First-principles data

- C$_{6}$H$_{4}$N$_{2}$S$_{2}$ in P2$_{1}$2$_{1}$2$_{1}$, #19: r²SCAN+rVV10 mean C Bader volume 10.5 Å^3, mean H Bader volume 5.7 Å^3, mean N Bader volume 16.0 Å^3, mean S Bader volume 24.2 Å^3